DFT results

compound	space group	method	remark	largest atomic moment [μB]	magnetisation [T]	size of the spin polarisation at Fermi level [%]	lead of parallel spins over the best other order [meV per magnetic atom]
YMn₃Cu₂	No. 191	r2SCAN meta-GGA	the magnetic order is undecided	3.80	0.42	5	-138